Calculated properties

Task: estimate the DFT (PBEsol) result for Nb_4/θ-TaN(0001)-Ta (clean surface, Ta-terminated) (lowest-lying isomer found, unreacted with the support) (remark: the same calculation in r2SCAN+rVV10 missed its lab check; the program warned about an electronic state).
Answer: binding energy per atom against free atoms (positive if bound) 7.30 eV

Task: estimate the rev-vdW-DF2 result for a 6-atom Nb cluster on bare α-Al2O3(0001) (lowest form found, unreacted with the surface) (remark: the same calculation in r2SCAN+rVV10 missed its lab check; the program warned about an electronic state).
Answer: binding energy per atom against free atoms (positive if bound) 5.49 eV

Q: What does HSE06+D3(BJ)//r2SCAN+rVV10 give for a 4-atom Re cluster on a free monolayer of MoS2, with one top S in 16 missing (lowest form found, unreacted with the surface) (remark: the same calculation in r2SCAN+rVV10 missed its lab check; rests on an intact structure that is metastable against reacting with the surface)?
A: The binding energy per atom against free atoms (positive if bound) is 4.96 eV.

Q: What does HSE06+D3(BJ)//r2SCAN+rVV10 give for a 2-atom Fe cluster on the β-Si3N4(10-10) surface with NH2 and NH groups at 4.5 and 4.5 per nm², respectively (lowest-lying isomer found, unreacted with the support) (remark: the same calculation in r2SCAN+rVV10 missed its lab check; the program warned about an electronic state; the flat form isn't level)?
A: The binding energy per atom against free atoms (positive if bound) is 1.14 eV.

Q: What does rev-vdW-DF2 give for an Nb_4 cluster adsorbed on the α-cristobalite SiO2(101) surface at a coverage of 4.9 single silanols/nm² (lowest-lying isomer found, unreacted with the support) (remark: the same calculation in r2SCAN+rVV10 missed its lab check; may include a change of the surface itself; rests on an intact structure that is metastable against reacting with the surface; a lower structure may have been missed; the program warned about an electronic state)?
A: The binding energy per atom against free atoms (positive if bound) is 4.22 eV.